- SiH3Cl adsorbate on non-crystalline HfO2 with an areal density of 6.7 OH groups per nm², not dissociated, surface concentration 0.84E14 cm-2: r²SCAN+rVV10 (remark: one small patch, and a learned potential made the glass; at best metastable, as a reacted form is lower in r2SCAN+rVV10) shortest H_ads–Hf_surf bond distance 2.14 angstrom, shortest Si_ads–O_surf bond distance 1.86 angstrom, shortest O-H···Cl hydrogen bond length, from surface H to acceptor Cl 2.33 angstrom, maximum change in Si–Cl bond length upon adsorption 0.228 angstrom, maximum change in Si–H bond length upon adsorption 0.028 angstrom
- H2 on the Hf/N-terminated (100) surface of HfN: rev-vdW-DF2 (remark: the program warned about an electronic state) smallest bond length between H of the adsorbate and Hf of the surface 2.32 angstrom, H–H bond length in the adsorbate 0.77 angstrom